GaAl2CrVSiO12 [P-1]
functional: r²SCAN
shear modulus G: 57 GPa
Young's modulus: 145 GPa

tetragonal In2Ba6O9 [I4/m]
functional: r²SCAN, without spin-orbit coupling, over all directions
CBM effective mass: 0.43 m_e